Calculations on the reaction O-H* + Mo(cht)(CO)3 → O-Mo(CO)3(cht·H)* (Mo(cht)(CO)3 = tricarbonyl(cycloheptatriene)molybdenum) at a full inhibitor layer of (dimethylamino)trimethylsilane (bound by SiMe3(NMe2) + H* → SiC3H9* + C2H7N; 2.8 per nm²), less one molecule per cell, on non-crystalline SiO₂ with 4.1 surface OH groups per square nanometer (supercell area 1.45 nm², p_gas = 10 Pa) with transition-state theory on rev-vdW-DF2//r2SCAN+rVV10 (remark: not checked against measurements; from a constrained structure, not a true saddle; one patch of a glass that a learned potential made; the slab has a lower form; with estimated vibrations) yield a Arrhenius activation energy of the reaction from the adsorbed state (250 °C) of 1.34 eV, a log10 of the rate constant of the reaction from the adsorbed state in s⁻¹ (250 °C) of -0.3, a log10 of the reverse rate constant in s⁻¹ (250 °C) of 6.9 and a log10 of the forward rate per site in s⁻¹, ignoring the reverse reaction (250 °C) of -8.6.

With transition-state theory on rev-vdW-DF2//r2SCAN+rVV10, we obtain for the reaction [O]* + MoCl5 → Cl* + [O]MoCl4 at a full inhibitor layer of butanoic acid (bound by nPrCOOH → C4H7O* + O* + ½ H2; 4.0 per nm²) on clean W(110) (supercell area 1.48 nm², p_gas = 10 Pa) (remark: not checked against measurements; an unconfirmed saddle; with estimated vibrations) a Arrhenius activation energy of the reaction from the adsorbed state (400 °C) of 0.17 eV, a log10 of the rate constant of the reaction from the adsorbed state in s⁻¹ (400 °C) of 12.0 and a log10 of the reaction probability per collision (400 °C) of -5.2.

Calculations on the reaction Mo(NMe2)4 → C8H23MoN4* + H* (by C-H scission, on the surface's metal atoms; Mo(NMe2)4 = tetrakis(dimethylamido)molybdenum) on bare TiN(100) surface (supercell area 1.16 nm², p_gas = 10 Pa) with transition-state theory on r2SCAN+rVV10 (remark: this method missed its lab check on sticking probabilities; crowded by its periodic images; the path was followed in a higher electronic state) yield a Arrhenius activation energy of the reaction from the adsorbed state (250 °C) of 0.21 eV, a log10 of the prefactor of the reaction from the adsorbed state in s⁻¹ (250 °C) of 11.7, a log10 of the rate constant of the reaction from the adsorbed state in s⁻¹ (250 °C) of 9.7 and a log10 of the reaction probability per collision (250 °C) of 0.0.

Calculations on the reaction Ru(dmbd)(CO)3 → Ru(dmbd)(CO)2* + CO (Ru(dmbd)(CO)3 = tricarbonyl(2,3-dimethylbutadiene)ruthenium) on β-phase Si₃N₄(0001) covered by 6.0 OH and 6.0 NH per nm² (supercell area 1.50 nm², p_gas = 10 Pa) with transition-state theory on HSE06-D3(BJ)//r2SCAN+rVV10 (remark: r2SCAN+rVV10 missed its lab check on sticking probabilities; the slab has a lower form; with estimated vibrations) yield a Arrhenius activation energy of the reaction from the adsorbed state (250 °C) of 1.56 eV, a log10 of the rate constant of the reaction from the adsorbed state in s⁻¹ (250 °C) of -1.6, a log10 of the reverse rate constant in s⁻¹ (250 °C) of 10.0 and a log10 of the reaction probability per collision (250 °C) of -14.4.

Calculations on the reaction BuCN → C5H8N* + H* (by C-H scission; BuCN = pentanenitrile) on clean Ru(0001) (supercell area 1.01 nm², p_gas = 10 Pa) with transition-state theory on optB88-vdW//r2SCAN+rVV10 (remark: r2SCAN+rVV10 missed its lab check on sticking probabilities) yield a Arrhenius activation energy of the reaction from the adsorbed state (250 °C) of 0.73 eV, a log10 of the rate constant of the reaction from the adsorbed state in s⁻¹ (250 °C) of 5.8, a log10 of the reverse rate constant in s⁻¹ (250 °C) of 8.4 and a log10 of the reaction probability per collision (250 °C) of 0.0.

With transition-state theory on rev-vdW-DF2//r2SCAN+rVV10, we obtain for the reaction O-H* + Hf(MeCp)2Me(OMe) → O-Hf(MeCp)2(OMe)* + CH4 (Hf(MeCp)2Me(OMe) = methoxo(methyl)bis(methylcyclopentadienyl)hafnium) at a full inhibitor layer of (dimethylamino)trimethylsilane (bound by SiMe3(NMe2) + H* → SiC3H9* + C2H7N; 2.5 per nm²), less one molecule per cell, on non-crystalline HfO₂ with 6.7 surface OH groups per square nanometer (supercell area 1.19 nm², p_gas = 10 Pa) (remark: not checked against measurements; a spectator ligand has slipped on or left its metal; an unconfirmed saddle; one patch of a glass that a learned potential made; with estimated vibrations) a Arrhenius activation energy of the reaction from the adsorbed state (250 °C) of 1.47 eV, a log10 of the rate constant of the reaction from the adsorbed state in s⁻¹ (250 °C) of -3.6, a log10 of the reverse rate constant in s⁻¹ (250 °C) of -3.3 and a log10 of the reaction probability per collision (250 °C) of -14.3.

Calculations on the reaction O-H* + GaCl3 → O-GaCl2* + HCl at a full inhibitor layer of (dimethylamino)trimethylsilane (bound by SiMe3(NMe2) + H* → SiC3H9* + C2H7N; 2.7 per nm²) on non-crystalline Al₂O₃ with 7.2 surface OH groups per square nanometer (supercell area 1.11 nm², p_gas = 10 Pa) with transition-state theory on rev-vdW-DF2//r2SCAN+rVV10 (remark: not checked against measurements; one patch of a glass that a learned potential made; the slab has a lower form; with estimated vibrations) yield a Arrhenius activation energy of the reaction from the adsorbed state (250 °C) of 1.19 eV, a log10 of the rate constant of the reaction from the adsorbed state in s⁻¹ (250 °C) of 1.7, a log10 of the reverse rate constant in s⁻¹ (250 °C) of 10.2 and a log10 of the reaction probability per collision (250 °C) of -6.0.